{"formula": "OH-terminated α-cristobalite SiO2(101) bearing 4.9 single Si–OH groups per square nanometer", "case": "surface O atom (bonded to Si, and to Sb of the adsorbate; 0.4 Å below the adsorbate-free surface's top heavy atom) beside the adsorbed product of the step O-Sb(NMe2)2* + H2S → O-Sb(NMe2)(SH)* + HNMe2 (earlier: Sb(NMe2)3 binds at O-H and loses NMe2 as HNMe2), coverage 0.61 × 10¹⁴ cm⁻²", "xc": "r²SCAN ΔSCF on r²SCAN+rVV10 geometries", "remark": "its lab check passed, but had no case like this; the product may have lower forms", "O 1s BE shift from the substrate line (initial-state part only) [eV]": -0.34}
{"formula": "bilayer of a-HfO2 on top of a-In3GaZn2O8", "case": "O atom (bonded to 1 H at 0.98 Å, 1 Ga at 2.11 Å, 1 In at 2.24 Å and 1 Hf at 2.33 Å; bonded to the added H; 1.9 Å into the amorphous In3GaZn2O8 from the interface) at N on O's site with added H (charge +5; spin moment 1 μB; 1.8 Å into the amorphous In3GaZn2O8 from the interface) in a stack", "xc": "PBEsol ΔSCF on HSE06 geometries", "remark": "atoms' shifts narrowly missed their lab check; one small model of the interface; includes a wider rearrangement of the stack; atoms move off their sites", "initial-state component of the O 1s binding-energy shift, referenced to the average peak position inside the pristine a-In3GaZn2O8 [eV]": 1.52, "final-state shift ΔEFS(O 1s) vs. the mean line inside a-In3GaZn2O8 without the defect [eV]": 0.51}
{"formula": "hydroxylated bixbyite In2O3(111) surface with 3.4 bridging OH groups per nm²", "case": "O atom (in C2H6InO3; bonded to H and O; donating an H bond to O) of the adsorbed product of the step O-InMe2* + O3 → O-InMe(CH2-OOOH)* (earlier: InMe3 binds at O-H and loses Me as CH4), coverage 0.56 × 10¹⁴ cm⁻²", "xc": "r²SCAN ΔSCF on r²SCAN+rVV10 geometries", "remark": "its lab check passed, but had no case like this; the product may have lower forms", "O 1s BE shift from the substrate line (initial-state part only) [eV]": 3.07}
{"formula": "bare Ir(111) slab", "case": "O atom (in C3NiO3; bonded to C; O-C 1.14 Å) of the adsorbed product of the step Ni(CO)4 → Ni(CO)3* + CO*, coverage 0.98 × 10¹⁴ cm⁻²", "xc": "r²SCAN ΔSCF on r²SCAN+rVV10 geometries", "remark": "not checked against measurements; the product may have lower forms", "O 1s BE shift, initial-state part (adsorbate-free surface WF added, reference: O bonded to C in gas-phase Ni(CO)4) [eV]": 0.36}
{"formula": "pristine monoclinic HfO2(-111)", "case": "O atom (bonded to C) of intact adsorbed CO, coverage 0.76 × 10¹⁴ cm⁻²", "xc": "r²SCAN ΔSCF on r²SCAN+rVV10 geometries", "remark": "its lab check passed, but had no case like this", "O 1s BE shift from the substrate line (initial-state part only) [eV]": 3.75}
{"formula": "SiO2 on Si(001)", "case": "O atom (bonded to 2 Si at 1.61 to 1.62 Å with an angle of 138°; 3.8 Å from the defect's centre; 0.3 Å into the Si from the interface) at C on Si's site with added H (charge 0; spin moment 1 μB; 3.7 Å into the Si from the interface) in a stack", "xc": "PBEsol ΔSCF on HSE06 geometries", "remark": "atoms' shifts narrowly missed their lab check; one small model of the interface; includes this model's interface dipole", "initial-state component of the O 1s binding-energy shift, referenced to the average peak position inside the pristine a-SiO2 [eV]": -0.11, "final-state shift ΔEFS(O 1s) vs. the mean line inside a-SiO2 without the defect [eV]": -0.91}